First-principles data

[r2SCAN+rVV10 with HSE06 band edges] CaPtF6(01-12)/InGaP2(100) [zincblende (110)] heterointerface: valence offset (film less substrate) = -3.75 eV, conduction offset (film less substrate) = -0.882 eV
[r2SCAN+rVV10 with HSE06 band edges] RuP2(101)/monoclinic Ga2O3(100) heterointerface, lattice match 2: valence offset (film less substrate) = 3.06 eV, conduction offset (film less substrate) = -0.0569 eV